Computed values

NaLaTi2O6 [I-42m], Nb substituting for Ti, 12.5% Nb by PBEsol => calculated widest gap near the Fermi level 2.181 eV, calculated gap between filled and empty levels 0.000 eV